Calculated properties

crystal  symmetry  system  method  result
Ge7C  Imm2  neutral Ge vacancy defect (Vac(Ge)) (site 5 of 7), 32-atom simulation cell  DFT-r2SCAN  largest shift of a host atom 0.576 Å
V5MoMn4  P4/mmm  (101) surface, 8.5 Å film  DFT-HSE06  work function 3.97 eV
(100)-oriented Au5Ag2Cu surface  I4/mmm  4.0 Å slab  DFT-PBEsol  work function 5.11 eV
Hf3Zr2C4N  R-3m  neutral C vacancy defect (Vac(C)) (next to 6 Hf), 30-atom simulation cell  rMS-RPBEl  density of states within about 0.4 eV of the Fermi level 0.204 states/eV per atom